Calculated properties

Crystal; Space group; Functional; Bulk modulus K [GPa]
HfZrSi2As2; P4mm, tetragonal; PET-OMAD-S (machine-learned potential); 124
Ba2PtCu; Amm2; HSE; 25